Computed values

We ran binary-encounter-Bethe (BEB) theory on Hartree-Fock orbitals with an ωB97M-V threshold on gaseous MoCp(NH2)2 (name: diamido(cyclopentadienyl)molybdenum) (remark: not checked against measurements; Hartree-Fock's electronic state may differ from DFT's; a ground state's spin is unsure) and found that its total electron-impact ionization cross section at 8 eV is 0.234 Å², its total electron-impact ionization cross section at 10 eV is 0.698 Å², its total electron-impact ionization cross section at 12 eV is 2.02 Å², its total electron-impact ionization cross section at 15 eV is 4.18 Å², its total electron-impact ionization cross section at 20 eV is 8.48 Å² and its total electron-impact ionization cross section at 30 eV is 14.7 Å².
We ran LAK on r2SCAN geometries on an O atom (neighbours Ga at 1.79 Å (which has 4 O), Ga at 1.83 Å (3 O), Zn at 2.46 Å (5 O); 3.4 Å from the defect) at an O vacancy (charge +1; the missing O was bonded to 2 Ga and 1 Zn; nearest metals Ga at 1.8 Å, Ga at 1.9 Å, Zn at 2.7 Å, Ga at 3.5 Å and Zn at 3.6 Å) in amorphous InGaZnO_x (In/Ga/Zn molar ratio 1/3/2) (remark: not checked against measurements; a learned potential made the glass; this form is never the stable one in HSE06) and found that its isotropic ¹⁷O hyperfine coupling is -21.8 MHz, its principal ¹⁷O hyperfine value (smallest in size) is -9.8 MHz, its principal ¹⁷O hyperfine value (middle in size) is -10.3 MHz and its principal ¹⁷O hyperfine value (largest in size) is -45.3 MHz.
When Ge on Ga's site in zinc-blende GaP in F-43m (charge +1, no free-carrier scattering) is calculated with HSE06 (partly with r2SCAN force constants) + T-matrix and Boltzmann transport (remark: the same calculation in r2SCAN missed its lab check on dopants that give free carriers; the defect's scattering is probably a little low), the threshold defect concentration (lowering the lattice thermal conductivity at 300 K by 10%) is 1.3e+20 cm⁻³.
We ran harmonic transition-state theory on optB88-vdW//rev-vdW-DF2 on Al-to-Ir ligand transfer on Al/Ir-terminated IrAl(110) (Al(CH3CH(CH2)CH3)3Cl* + Ir(CO)3* → Al(CH3CH(CH2)CH3)2Cl* + Ir(CH3CH(CH2)CH3)(CO)3*) (remark: the same calculation in rev-vdW-DF2 missed its lab check on barriers; a bond is so stretched that an adsorbate may be little more than its pieces; the barrier may be far too high, as the path may not begin at the reactant's lowest pose; the path may not begin at the reactant's pose) and found that its log10 of the forward rate constant in s⁻¹ (200 °C, per site at unit coverages) is -1.5, its log10 of the forward rate constant in s⁻¹ (300 °C, per site at unit coverages) is 0.8 and its log10 of the forward rate constant in s⁻¹ (400 °C, per site at unit coverages) is 2.4.
We ran rev-vdW-DF2 on r2SCAN+rVV10 geometries on one Xe atom in amorphous SiCN:H with a hydrogen content of 39 at.% (simulation cell Si36N22C28H54) (one cell's bottleneck, 13 Si/10 C/3 N ring, center 1.63 Å from nearest pristine-glass atom, min. contact 2.60 Å (Xe–H)) (remark: not checked against measurements; the glass is a bond-switching model) and found that its barrier to permeation (highest point of the easiest path through the glass, relative to the free gas) is 1.55 eV and its barrier to diffusion (highest point of the easiest path through the glass, relative to the lowest site) is 1.73 eV.
When the reaction [C4H11O3P]* + Ru(dmbd)(CO)3 → [C4H11O3P]Ru(dmbd)(CO)2* + CO (Ru(dmbd)(CO)3 = tricarbonyl(2,3-dimethylbutadiene)ruthenium) at a full inhibitor layer of butylphosphonic acid (bound by BuPO3H2 → PC4H10O3* + ½ H2; 5.7 per nm²), less one molecule per cell, on clean ruthenium (0001) surface (1.57 nm² surface unit cell) is calculated with rev-vdW-DF2//r2SCAN+rVV10 (remark: not checked against measurements; a spectator ligand has slipped on or left its metal; the reference layer relaxed to a lower form), the reaction energy (from the separated reactants to the adsorbed products) is 2.59 eV and the reaction energy (from the separated reactants to the separated products) is 2.53 eV.
When an O atom (bonded to 3 Ga at 1.80 to 2.14 Å) (the lower in coupling of 2 such) in glassy Ga2O3 (pristine, quenched model 4) is calculated with LAK on r2SCAN geometries (remark: such values missed their lab check; a learned potential made the glass), the quadrupole coupling C_Q of ¹⁷O is 4.66 MHz.
When the aqueous oxidation of the Si-H bond of Si(OSiH3)3-H (a cluster model of silicon's native oxide) by H2O2 (stepwise oxidation mechanism, 3 additional explicit waters, etchant concentration 1 mol/L) is calculated with LC-ωPBE-D3(BJ)/SMD//B3LYP-D4 (remark: this method missed its lab check; in ωB97M-V/SMD it lies below a neighboring minimum, so is no barrier from that side), the Gibbs energy of the first transition state relative to the separated reactants (Si-O forms and 2 H transfers, 25 °C) is 79.9 kJ/mol.